{"compound": "Ti4CSb2", "space_group": "I4/mmm, no. 139", "method": "LDA", "density of states within about 0.2 eV of the Fermi level [states/eV per atom]": 1.002}
{"compound": "CaPdBi", "space_group": "Pnma, no. 62", "system": "(100) surface, t_film = 14.8 Å", "method": "PBEsol", "density of states within about 0.2 eV of the Fermi level [states/eV per atom]": 0.434}
{"compound": "BaZn2Bi2", "space_group": "I4/mmm, no. 139", "method": "BLYP", "density of states within about 0.2 eV of the Fermi level [states/eV per atom]": 0.279}
{"compound": "TaNi", "space_group": "P4/nmm, no. 129", "system": "(001) surface, t_film = 17.3 Å", "method": "HISS+SOC", "density of states within about 0.2 eV of the Fermi level [states/eV per atom]": 0.431}
{"compound": "Sc2Cu2In", "space_group": "P4/mbm, no. 127", "system": "(101) surface, t_film = 12.3 Å", "method": "r2SCAN+SOC", "density of states within about 0.2 eV of the Fermi level [states/eV per atom]": 0.744}
{"compound": "Ir2In5", "system": "thin (001)-oriented layer, ca. 11 Å thick, outermost indium exchanged for gallium", "method": "r2SCAN", "density of states within about 0.2 eV of the Fermi level [states/eV per atom]": 0.363}
{"compound": "Heusler ZrNi2In", "space_group": "Fm-3m", "method": "MS-PBEl", "density of states within about 0.2 eV of the Fermi level [states/eV per atom]": 0.783, "mean Fermi velocity [10⁵ m/s]": 3.514}
{"compound": "Sc3CoAl3Sn2", "space_group": "P-62m", "system": "(10-10) surface, 6.0 Å film", "method": "vdW-DF3-opt1", "density of states within about 0.2 eV of the Fermi level [states/eV per atom]": 0.717}
{"compound": "Au2AgZn4", "space_group": "R-3m, no. 166", "system": "(0001) surface, t_film = 20.7 Å", "method": "r2SCAN", "density of states within about 0.2 eV of the Fermi level [states/eV per atom]": 0.265}
{"compound": "CaHg2", "space_group": "P6/mmm, no. 191", "system": "(11-20) surface, t_film = 9.8 Å", "method": "HSE06", "remark": "doubtful", "density of states within about 0.2 eV of the Fermi level [states/eV per atom]": 0.541}
{"compound": "Mg4Ag5Zn", "system": "thin (110)-oriented layer, ca. 9 Å thick, outermost magnesium exchanged for cadmium", "method": "r2SCAN", "remark": "doubtful", "density of states within about 0.2 eV of the Fermi level [states/eV per atom]": 0.274}
{"compound": "Mg2Ga", "space_group": "P-62m, no. 189", "system": "(10-10) surface, t_film = 4.7 Å", "method": "PBEsol", "density of states within about 0.2 eV of the Fermi level [states/eV per atom]": 0.568}
{"compound": "Mn2Fe3Pd", "space_group": "C2/m", "method": "r2SCAN", "density of states within about 0.2 eV of the Fermi level [states/eV per atom]": 0.870, "spin polarisation near the Fermi level [%]": -40.64, "largest spin moment on one atom [μB]": 3.200}
{"compound": "HfRhAs", "space_group": "Pnma, no. 62", "system": "(001) surface, t_film = 11.3 Å", "method": "MGGAC", "density of states within about 0.2 eV of the Fermi level [states/eV per atom]": 0.350}
{"compound": "NbFeNiGa", "space_group": "I-4m2, no. 119", "system": "(100) surface, t_film = 3.8 Å", "method": "r2SCAN+rVV10", "density of states within about 0.2 eV of the Fermi level [states/eV per atom]": 0.703}
{"compound": "SrRuSi2", "space_group": "P21/m, no. 11", "system": "(100) surface, t_film = 9.0 Å", "method": "HSE12s", "density of states within about 0.2 eV of the Fermi level [states/eV per atom]": 0.296}
{"compound": "TiNbPdZn", "space_group": "P4mm", "system": "(110) surface, 4.0 Å film", "method": "r2SCAN", "remark": "doubtful", "density of states within about 0.2 eV of the Fermi level [states/eV per atom]": 0.892}
{"compound": "CoNi2Sn4", "space_group": "C2/m, no. 12", "system": "(001) surface, t_film = 15.0 Å", "method": "mBEEF", "density of states within about 0.2 eV of the Fermi level [states/eV per atom]": 0.502}
{"compound": "Y3RhPd2InSn2", "space_group": "Amm2, no. 38", "system": "(010) surface, t_film = 6.6 Å", "method": "PBEsol", "remark": "doubtful", "density of states within about 0.2 eV of the Fermi level [states/eV per atom]": 0.589}
{"compound": "FeZn", "space_group": "P4/mmm", "system": "(110) surface, 5.4 Å film", "method": "HSE06", "remark": "doubtful: the cells may be in different spin or electronic states, so their differences needn't come from the stated change", "density of states within about 0.2 eV of the Fermi level [states/eV per atom]": 0.228, "spin polarisation near the Fermi level [%]": 3.59, "largest spin moment on one atom [μB]": 3.213}
{"compound": "Ag4Cu", "space_group": "Cmcm", "system": "(001) surface, 4.0 Å film", "method": "PBEsol", "remark": "doubtful: the k-mesh, or the interpolation on it, may be too coarse", "density of states within about 0.2 eV of the Fermi level [states/eV per atom]": 0.376}
{"compound": "RuCo2Ni2Al5", "space_group": "P4mm, no. 99", "system": "(110) surface, t_film = 6.2 Å", "method": "HSE06", "density of states within about 0.2 eV of the Fermi level [states/eV per atom]": 0.293, "spin polarisation near the Fermi level [%]": 2.25, "largest spin moment on one atom [μB]": 1.725}
{"compound": "BaCu4As2", "space_group": "R-3m, no. 166", "system": "(10-10) surface, t_film = 3.6 Å", "method": "PBEsol", "density of states within about 0.2 eV of the Fermi level [states/eV per atom]": 0.407}
{"compound": "La2AuCu", "system": "thin (110)-oriented layer, thickness t ≈ 8 Å (ordered-cell indices), Pt substitution at the outermost Au sites", "method": "mBEEF", "density of states within about 0.2 eV of the Fermi level [states/eV per atom]": 0.826}